[r2SCAN+rVV10] Cr2Se2S (space group Pbcn): net magnetization = 1.20 μ_B/atom